PET-MAD-S 1.6 (machine-learned potential) predicts that rutile SnO2 in P42/mnm (+0.5% biaxial strain in the (001) plane) has a lowest optical phonon at the zone centre (negative if imaginary) of 114.5 cm⁻¹. SevenNet-l3i5 (machine-learned potential) predicts that O5VW in Pmn21 has a lowest optical phonon at the zone centre (negative if imaginary) of 32.73 cm⁻¹.